When Sn2Si5C4Ge3 [R3m] (at 0.5 GPa) is calculated with GFN1-xTB (tight binding), the density of states within about 0.4 eV of the Fermi level is 0.231 states/eV per atom.
When Ru2NiCuAl2 [P4mm] (under an applied pressure of 20 GPa) is calculated with PBEsol, the density of states within about 0.4 eV of the Fermi level is 0.777 states/eV per atom.
When Mg2Sn5S5Se2 [R3m] ((10-10) biaxial strain, ε = -0.8%) is calculated with r2SCAN, the density of states within about 0.4 eV of the Fermi level is 0.051 states/eV per atom, the energy relative to the unstrained cell is 0.947 meV/atom and the mean in-plane stress, positive in tension is -0.824 GPa.
We ran OFR2 on LaMnNP [P4/nmm] (no spin) and found that its density of states within about 0.4 eV of the Fermi level is 0.616 states/eV per atom.
When La4IrO7 [C2/m] is calculated with vdW-DF-C09, the density of states within about 0.4 eV of the Fermi level is 0.257 states/eV per atom.
We ran LDA on InB7P6As2 [P3m1] ((0001) biaxial strain, ε = +0.8%) and found that its density of states within about 0.4 eV of the Fermi level is 0.118 states/eV per atom.
We ran PBEsol on Ag12CuAu [Cmmm] (-0.5% [100] uniaxial strain) and found that its density of states within about 0.4 eV of the Fermi level is 0.265 states/eV per atom.
We ran r2SCAN on VSnS3Se [Ima2] ((001) biaxial strain, ε = +2%) and found that its density of states within about 0.4 eV of the Fermi level is 0.453 states/eV per atom, its spin polarisation near the Fermi level is 63.30 %, its largest spin moment on one atom is 1.264 μB, its energy relative to the unstrained cell is 4.433 meV/atom and its mean in-plane stress, positive in tension is 1.568 GPa.
When Sr2PtAuGa12 [I4/mmm] (+3% biaxial strain in the (100) plane, other dimensions held) is calculated with PBEsol, the density of states within about 0.4 eV of the Fermi level is 0.304 states/eV per atom, the energy relative to the unstrained cell is 16.45 meV/atom and the mean in-plane stress, positive in tension is 4.159 GPa.
We ran PBEsol on Zn3N2 [C2/m] and found that its density of states within about 0.4 eV of the Fermi level is 0.033 states/eV per atom.
We ran r2SCAN on Au12In3Sb [Fmm2] and found that its density of states within about 0.4 eV of the Fermi level is 0.282 states/eV per atom.
We ran PBEsol on Ni2B [Immm] (under an applied pressure of 4 GPa) and found that its density of states within about 0.4 eV of the Fermi level is 0.412 states/eV per atom.
When filled skutterudite LaOs4As12 is calculated with LDA, the density of states within about 0.4 eV of the Fermi level is 0.589 states/eV per atom.
We ran HSE06+D3(BJ) on HfZr2S2Te3Se [P1] (Cm site ordering, fraction of unlike pairs = 44%) and found that its density of states within about 0.4 eV of the Fermi level is 0.125 states/eV per atom.
When orthorhombic MoGe2 is calculated with PBEsol, the density of states within about 0.4 eV of the Fermi level is 0.155 states/eV per atom, the shear modulus (Hill average) is 123.4 GPa, the Young's modulus (Hill average) is 300.0 GPa, the Poisson's ratio (Hill average) is 0.215, the longitudinal speed of sound in a polycrystal is 6.278 km/s and the transverse speed of sound in a polycrystal is 3.781 km/s.
We ran PBEsol on NaRuFeP2 [F222] (I-4m2 order) (remark: doubtful: it relaxed to a cell whose proportions differ from the given one's by over 8%) and found that its density of states within about 0.4 eV of the Fermi level is 0.560 states/eV per atom.